Simulation summary

With HSE06+D3, we obtain for Pb3LaO4I [Cmcm] an atomic volume of 20.7 Å³/atom.
Calculations on Zn3In2Se6 [R3] with r²SCAN+rVV10 yield a magnetic moment of 0.00 μB per atom.